Simulation summary

alpha-quartz SiO2, Mg-Ge pair (Mg_Si–Ge_Si), charge -2, atom: O with 1 Ge at 1.68 Å and 1 Mg at 1.92 Å, 1.7 Å from the defect
functional: HSE06 ΔSCF on r²SCAN geometries
remark: such values missed their lab check
core-level O 1s binding-energy shift (relative to the perfect crystal): -4.15 eV

gas-phase reaction Ru(C2H5)Cp(CO)2 → Ru(C2H5)Cp(CO) + CO
functional: rev-vdW-DF2//PBE0-D3(BJ)
remark: the same calculation in ωB97M-V missed its lab check
reaction enthalpy at 298 K: 167.4 kJ/mol

hexagonal Ru (P63/mmc), Be_Ru at the (10-12) CTB
functional: PBEsol on r²SCAN geometries
remark: not checked against measurements; the reference site may not be converged
segregation energy (on the tighter site in the fault plane, negative if bound): -1.052 eV

a-InGaZnO (In:Ga:Zn = 5:1:6), Zn atom (with a share of the trapped electrons; neighbours O at 1.97, 2.01 and 2.03 Å; nearest metal In at 2.56 Å; 4.76 Å from the defect) at interstitial H (charge -1; as a hydroxyl; nearest metals In at 2.2 Å, Zn at 2.4 Å, Zn at 2.5 Å, In at 2.5 Å and In at 2.9 Å)
functional: HSE06 ΔSCF on r²SCAN geometries
remark: not checked against measurements; a learned potential made the glass; metals trap two of the electrons, and in HSE06 such forms are almost never as stable as charge +1; includes a lasting rearrangement of the glass; without the cell's charged background, about 0.2 eV higher per unit of positive charge
core-level Zn 2p binding-energy shift (relative to its element's mean in the defect-free film): 0.07 eV

amorphous-phase InGaZnO4, Ga atom (neighbours O at 1.75, 1.76 and 1.79 Å; nearest metal Ga at 3.04 Å; 2.08 Å from the defect) at an O vacancy (charge +2; the missing O was bonded to 2 Ga and 1 Zn; nearest metals Zn at 1.9 Å, Ga at 2.1 Å, Ga at 2.7 Å, In at 3.6 Å and Ga at 3.8 Å)
functional: r²SCAN ΔSCF
remark: not checked against measurements; a learned potential made the glass; includes a lasting rearrangement of the glass; without the cell's charged background, about 0.2 eV higher per unit of positive charge
core-level Ga 2p binding-energy shift (relative to its element's mean in the defect-free film): 0.87 eV

Mg substituting for one Si atom at a depth of 1.5 Å in Si-terminated IrSi(011), cell edges b₀ < a₀ < c₀
functional: BEEF-vdW on rescaled rev-vdW-DF2 geometries
remark: the same calculation in rev-vdW-DF2 missed its lab check on pure metals; reference state: a whole plane shifted sideways, so it may depend on the slab's size
segregation energy (from the like site 4.5 Å deep, negative if this site is favored): 0.01 eV

model structure 3 for the SiO2-on-Si(001) system, O atom (bonded to 2 Si at 1.60 to 1.64 Å with an angle of 149°; 3.0 Å from the defect's centre; 4.2 Å into the amorphous SiO2 from the interface) at interstitial H (charge -1; 4.5 Å into the amorphous SiO2 from the interface) in a stack
functional: PBEsol ΔSCF on HSE06 geometries
remark: atoms' shifts narrowly missed their lab check; one small model of the interface
core-level O 1s binding-energy shift (relative to the same atom without the defect): -0.82 eV
initial-state part of the O 1s shift (relative to the same atom without the defect): -0.73 eV
final-state (screening) part of the O 1s shift (relative to the same atom without the defect): -0.09 eV

BPSG with an atomic ratio B:P:Si = 3:2:14 (modeled as Si28B6P4O75), reaction P-O + H2O → P-OH + H-O of one molecule with one P-O bond, one typical site, d(P–O) = 1.57 Å, ∠P–O–Si = 127°, attacked P coordination 4 O, leaving O coordination 1 P + 1 Si
functional: rev-vdW-DF2 on r²SCAN+rVV10 geometries
remark: the same calculation in r2SCAN+rVV10 missed its lab check on reaction energies; the glass is a bond-switching model
reaction energy (from the free gas and the empty glass, negative if favourable): -0.21 eV

rutile TiO2 with 1 Ti replaced by Al and 1 by Ta in a supercell of 8 formula units, most stable structure found, monoclinic Cm, (110) film epitaxially constrained to SnO2
functional: r²SCAN+rVV10
remark: not checked against measurements; functionals give different space groups; for one orientation of the dopants
strain energy relative to the stress-free cell: 309.0 meV per formula unit
mean in-plane stress (positive if tensile): 19.5 GPa
strain imposed on the film's plane through the basal lattice constant (positive if tensile): 3.64 %
strain imposed on the film's plane through lattice constant c (positive if tensile): 8.25 %

bare Si(100), with buckled dimers (p(2×2)), reaction N2H4 → NHNH2* + H* (dissociative adsorption), periodic cell with a 1.18 nm² cross section
functional: r²SCAN+rVV10
zero-point correction to the activation barrier (from the adsorbed state): -0.20 eV
zero-point correction to the transition-state energy (relative to the separated reactants): -0.10 eV
zero-point correction to the adsorption energy before reaction: 0.10 eV
zero-point correction to the reaction energy (from the separated reactants to the product): -0.05 eV

gallium zinc oxide (amorphous, 1 Ga per 2 Zn), O atom (bonded to 1 Ga and 2 Zn at 1.80 to 2.02 Å), no defects, quench #2
functional: r²SCAN
remark: such values missed their lab check; a learned potential made the glass
quadrupole coupling C_Q of ¹⁷O: 5.03 MHz
field-gradient asymmetry η: 0.35

beta-Ga2O3 (C2/m), N-for-O substitution (N_O), charge +1, on the O site with 3 Ga at 1.84 to 1.94 Å, atom: N with 1 O at 1.56 Å and 3 Ga at 1.96 to 2.04 Å, part of the defect
functional: HSE06 ΔSCF on r²SCAN geometries
remark: such values missed their lab check
core-level N 1s binding-energy shift (relative to N on O's site at charge -1): 4.22 eV

ZnSe, Zr-for-Zn substitution (Zr_Zn)
functional: HSE
zero phonon line (hole capture at charge +1): 1.30 eV
relaxation energy (hole capture at charge +1): 0.34 eV
mean phonon energy (hole capture at charge +1): 25 meV
lower bound on the Huang Rhys factor (hole capture at charge +1): 13.4
classical barrier to nonradiative capture (hole capture at charge +1): 0.70 eV
emission peak if radiative (hole capture at charge +1): 0.97 eV

wurtzite CoO(0001) with 5.7 bridging OH per nm² (a model of cobalt's native oxide), carrying the product of MoCl5 → MoCl4* + Cl*, reaction MoCl4* + H2 → MoHCl3* + HCl, 1.40 nm² cell, gas at 10 Pa
functional: transition-state theory on HSE06-D3(BJ)//r²SCAN+rVV10
remark: not checked against measurements; a lower path may exist; a spin crossing wasn't calculated; the precursor's own reaction is doubtful
Arrhenius activation energy of the reaction from the adsorbed state (250 °C): 0.40 eV
log10 of the rate constant of the reaction from the adsorbed state in s⁻¹ (250 °C): 8.9
log10 of the reaction probability per collision (250 °C): -7.8

interface between NaCl-type TaC(001) and fcc Cu(111), from bottom to top, interface supercell of 5:9 surface cells, strain no more than 1%, close-packed rows 16° off those of the crystal before
functional: r²SCAN + Landauer transport
remark: this method missed its lab check on sharp joins of pure metals; an idealized interface
specific resistance: 1.37 fΩ m²
mean electron reflection probability (incident from the lower TaC): 54.7 %
mean electron reflection probability (incident from the upper Cu): 61.8 %
Landauer conductance per area: 0.4256 ×10¹⁵ S/m²

wurtzite AlN with Be on 12.5% of the cation sites and Zr on 12.5% of the cation sites, stress-free, one quasi-random Al36Be6Zr6N48 cell
functional: r²SCAN+rVV10
remark: not checked against measurements
lattice constant a: 3.157 Å
lattice constant c: 4.925 Å